Computed values

r²SCAN predicts that sulfur interstitial migration in WC (P-6m2, No. 187) (equilibrium site S in place of an ejected C, saddle of highest energy on the (001) in-plane path, S with 3 nearest C and 2 nearest W) has a Bader charge on S of -0.59 e and a S Bader volume of 10.3 Å^3.
r²SCAN gives zinc-site gold in zinc-blende ZnS (charge -1, atom: S with 3 Zn at 2.28 Å and 1 Au at 2.48 Å, 2.5 Å from the defect) a ground-state q_Bader(S) of -0.85 e and a change in S Bader charge relative to the perfect crystal of 0.09 e.